DFT results

* CaHg₂ [P6/mmm]: r²SCAN density 9.69 g/cm³, energy above competing phases -34 meV/atom, cohesive energy 1.53 eV/atom, states at Fermi level 0.43 per eV per atom
* Zn₂W₃O₈ [P6₃mc]: r²SCAN density 9.34 g/cm³, energy above competing phases -8 meV/atom, cohesive energy 5.80 eV/atom